Calculated properties

Be1 C4 Cd1 N4 S4 [No. 5] by r2SCAN => atomic volume 29.2 Å³/atom